Computed values

TlNbSe₃ [No. 19], temperature: 600, bands: hse06, carriers: electrons, doping: 19 by strained cells' levels (r²SCAN, without spin-orbit coupling) -> conduction-band deformation potential 1.6 eV
Te₂Se [No. 5], temperature: 900, bands: hse06, carriers: electrons, doping: 19 by strained cells' levels (r²SCAN, without spin-orbit coupling) -> conduction-band deformation potential 2.4 eV
AgGaTeS [No. 9], temperature: 900, bands: hse06, carriers: electrons, doping: 19 by strained cells' levels (r²SCAN, without spin-orbit coupling) -> conduction-band deformation potential 6.1 eV
InSiTe3 [R-3], temperature: 600, bands: hse06, carriers: electrons, doping: 19 by strained cells' levels (r²SCAN, without spin-orbit coupling) -> conduction-band deformation potential 1.2 eV
SrZn₂As₂ [No. 164], temperature: 600, bands: hse06, carriers: electrons, doping: 19 by strained cells' levels (r²SCAN, without spin-orbit coupling) -> conduction-band deformation potential 6.0 eV
Ag₂CuTaTe₄ [No. 111], temperature: 600, bands: hse06, carriers: electrons, doping: 19 by strained cells' levels (r²SCAN, without spin-orbit coupling) -> conduction-band deformation potential 2.0 eV
GaAlTe₂ [No. 160], temperature: 600, bands: hse06, carriers: electrons, doping: 19 by strained cells' levels (r²SCAN, without spin-orbit coupling) -> conduction-band deformation potential 2.2 eV
BiSbSe₃S [No. 8], temperature: 600, bands: hse06, carriers: electrons, doping: 19 by strained cells' levels (r²SCAN, without spin-orbit coupling) -> conduction-band deformation potential 2.2 eV